Calculated properties

| Crystal | System | Theory | Remark | Result |
|---|---|---|---|---|
| amorphous SiO₂ film surface with an areal OH density of 4.1/nm² | reaction O-H* + SiMe3(OMe) → O-SiMe3* + MeOH (SiMe3(OMe) = methoxytrimethylsilane), 1.45 nm² supercell, gas pressure 10 Pa | transition-state theory on rev-vdW-DF2//r2SCAN+rVV10 | this method missed its lab check on sticking probabilities; one patch of a glass that a learned potential made; the slab has a lower form | Arrhenius activation energy of the reaction from the adsorbed state at 250 °C 1.44 eV; log10 of the forward rate constant from the adsorbed state (s⁻¹) at 250 °C -2.4; log10 of the rate constant of the reverse reaction in s⁻¹ at 250 °C -0.8; log10 of the reactive sticking probability at 250 °C -12.2 |
| amorphous Si₃N₄ with 4.3×10¹⁴ cm⁻² NH₂ and 4.3×10¹⁴ cm⁻² NH | reaction Mo(CO)6 → Mo(CO)5* + CO at a full inhibitor layer of butylamine (bound by BuNH2 → C4H11N*; 1.7 per nm²), 1.16 nm² supercell, gas pressure 10 Pa | transition-state theory on HSE06-D3(BJ)//r2SCAN+rVV10 | not checked against measurements; its edge-sharing tetrahedra may be unusually reactive; one patch of a glass that a learned potential made; the reference layer relaxed to a lower form; the slab has a lower form; with estimated vibrations | Arrhenius activation energy of the reaction from the adsorbed state at 250 °C 1.07 eV; log10 of the forward rate constant from the adsorbed state (s⁻¹) at 250 °C 2.2; log10 of the rate constant of the reverse reaction in s⁻¹ at 250 °C 4.2; Arrhenius activation energy of the gaseous product's desorption step, 250 °C 0.16 eV; 250 °C desorption rate constant of the gaseous product, as log10(k/s⁻¹) 12.9; log10 of the reactive sticking probability at 250 °C -9.2 |
| clean tungsten (110) surface | reaction C6H6N* + NH3 → aniline + NH2* at a full inhibitor layer of aniline (bound by aniline → C6H6N* + ½ H2; 2.0 per nm²), 1.48 nm² supercell, gas pressure 10 Pa | transition-state theory on rev-vdW-DF2//r2SCAN+rVV10 | r2SCAN+rVV10 missed its lab check on layers' densities and losses; a higher saddle may lie on the way; the reference surface relaxed to a lower form | Arrhenius activation energy of the reaction from the adsorbed state at 250 °C 0.51 eV; log10 of the forward rate constant from the adsorbed state (s⁻¹) at 250 °C 7.0; log10 of the rate constant of the reverse reaction in s⁻¹ at 250 °C 12.9; log10 of the reactive sticking probability at 250 °C -13.3 |
| bare Ru(0001) | reaction AlCl3 → AlCl2* + Cl*, 1.01 nm² cell, gas at 10 Pa | transition-state theory on rev-vdW-DF2//r2SCAN+rVV10 | this method missed its lab check on sticking probabilities | Arrhenius activation energy of the reaction from the adsorbed state at 250 °C 0.02 eV; log10 of the forward rate constant from the adsorbed state (s⁻¹) at 250 °C 12.3; log10 of the rate constant of the reverse reaction in s⁻¹ at 250 °C 9.6; log₁₀ of the forward reaction rate per surface site (s⁻¹) at 250 °C, back reaction ignored 4.3 |